Hf2NbFe4Ge4 in Immm by r2SCAN meta-GGA (remark: doubtful) => cell volume per atom 15.0 A^3/atom
CrBiO₃ in Pm3̄m, no. 221 by r2SCAN+rVV10 (remark: not the ground state) => net magnetization 0.60 μ_B/atom; vs experiment: CrBiO3 (C2/c): saturation moment per atom = 0.01 μB (in a saturating field, approximate weak net moment of antiferromagnet, below 120 K)